Calculated properties

Tl2PrPmS4 (space group P2/m, no. 10) by r²SCAN+rVV10 => me* along a 0.61 m_e, conduction-band effective mass along b 0.73 m_e, out-of-plane (⊥ ab) electron effective mass m* 5.2 m_e
RbKCa2As2 (space group P4mm, no. 99) by r²SCAN+rVV10 => electron effective mass in the ab plane 0.24 m_e, electron effective mass along c 0.37 m_e
KTaSiS5 (space group P-1, no. 2) by r²SCAN => electron effective mass me* at 3° from a 0.17 m_e, electron effective mass at 18° from the b axis 0.98 m_e
KCdCoCl5 (space group C2/c, no. 15) by r²SCAN+U+rVV10 => electron effective mass along c 4.8 m_e, electron effective mass perpendicular to the bc plane 12 m_e, conduction-band effective mass along b 14 m_e
C8H5F (space group P2_1/c, no. 14) by r²SCAN+rVV10 => effective electron mass at 20° to the [10−1] direction 2.3 m_e, conduction-band effective mass along b 4.7 m_e, effective electron mass at 13° to the [101] direction 8.1 m_e
Li2MgSiSe4 (space group Pmn2_1, no. 31) by r²SCAN => me* along a 0.30 m_e, electron effective mass along c 0.59 m_e, conduction-band effective mass along b 0.86 m_e
TlBa2LaSe4 (space group P2/m) by r²SCAN+rVV10 => conduction-band effective mass along b 0.36 m_e, electron effective mass along [101] 0.37 m_e, electron effective mass along [10−1] 4.3 m_e
Sr2AuN (space group R-3m, no. 166) by r²SCAN => electron effective mass in the ab plane 0.21 m_e, electron effective mass along c 0.50 m_e
Bi4SnS7 (space group P-3m1, no. 164) by r²SCAN+rVV10 => electron effective mass in the ab plane 0.18 m_e
Hf2ZrGeO8 (space group I-42m, no. 121) by r²SCAN => electron effective mass in the ab plane 4.2 m_e, electron effective mass along c 12 m_e
Ag4TiTe4 (space group I-42m, no. 121) by r²SCAN+rVV10 => electron effective mass in the ab plane 1.9 m_e, electron effective mass along c 1.2 m_e
C20H14ClN (space group P-1, no. 2) by r²SCAN+rVV10 => electron effective mass me* at 3° from a 4.0 m_e, effective electron mass at 7° to the [011] direction 23 m_e
K2InCl5·H2O (space group Pnma, no. 62) by r²SCAN => conduction-band effective mass along b 0.46 m_e, me* along a 0.60 m_e, electron effective mass along c 0.62 m_e
Ag3RuF7 (space group Cm, no. 8) by r²SCAN => effective mass of electrons at an angle of 11° to the normal of the (100) plane 4.4 m_e, conduction-band effective mass along b 6.1 m_e, electron effective mass in a direction tilted 11 degrees from the c axis 9.2 m_e
Tl2SmTbS4 (space group P2/m, no. 10) by r²SCAN+rVV10 => me* along a 0.67 m_e, conduction-band effective mass along b 0.84 m_e, out-of-plane (⊥ ab) electron effective mass m* 5.1 m_e
Cs2NaTlBi2 (space group Ibam, no. 72) by r²SCAN+rVV10 => electron effective mass along c 0.47 m_e, me* along a 0.48 m_e, conduction-band effective mass along b 4.8 m_e
In2AlCrSe6 (space group C2/c, no. 15) by r²SCAN => electron effective mass at 9° from the normal to the ab plane 1.0 m_e, electron effective mass me* at 9° from a 1.6 m_e, conduction-band effective mass along b 2.2 m_e
TlCaCl3 (thallium calcium chloride) (space group Cmcm, no. 63) by r²SCAN+rVV10 => me* along a 0.57 m_e, conduction-band effective mass along b 1.4 m_e, electron effective mass along c 1.6 m_e
Cu2HfTe3 (space group C2/m, no. 12) by r²SCAN => conduction-band effective mass along b 0.27 m_e, effective electron mass at 12° to the [101] direction 1.5 m_e, electron effective mass in a direction tilted 23 degrees from the c axis 3.3 m_e
RbLiPaSe3 (space group Cmcm, no. 63) by r²SCAN+rVV10 => me* along a 3.6 m_e, electron effective mass along c 12 m_e, conduction-band effective mass along b 21 m_e
K4AgCl6 (space group P4/mnc, no. 128) by r²SCAN+rVV10 => electron effective mass along c 0.62 m_e
C16H16O2S (space group P-1, no. 2) by r²SCAN+rVV10 => effective electron mass at 7° to the [1−10] direction 2.2 m_e, effective electron mass at 3° to the [110] direction 8.8 m_e, out-of-plane (⊥ ab) electron effective mass m* 38 m_e
CoPd3O6 (space group Cmmm, no. 65) by r²SCAN+U => electron effective mass along c 1.5 m_e, me* along a 1.5 m_e, conduction-band effective mass along b 2.5 m_e
Pb2B2O5 (space group P1) by r²SCAN => effective mass of electrons (21° from the normal to the a–c plane) 0.74 m_e, electron effective mass at 5° from the normal to the ab plane 1.2 m_e, electron effective mass me* at 15° from a 3.1 m_e